First-principles data

CaBSi (P-6m2), (11-20) surface, 8.8 Å film by HISS → calculated bandgap 0.0 eV